Nd2Zr3N3 (space group P4/nmm) by r2SCAN -> average volume per atom 17.1 Å³ per atom
Mn3AlC (space group Pm-3m) by PBEsol -> average volume per atom 10.6 Å³ per atom